First-principles data

free-standing (112̄0) film of 8 cation layers cut from hexagonal (P-3m1) La₂O₃, indexed on a 3.9 × 3.9 × 6.1 Å cell, with 2 HF taken up on each face per 41 Å² cell / r2SCAN+rVV10 (remark: not checked against measurements) / tensile (+) or compressive (−) surface stress along the cell's 6.08 Å axis -0.13 N/m / diagonal component of the surface stress tensor perpendicular to the 6.08 Å lattice vector (tension taken as positive) 2.05 N/m / shear surface stress along the 6.08 Å cell edge (absolute value) 0.11 N/m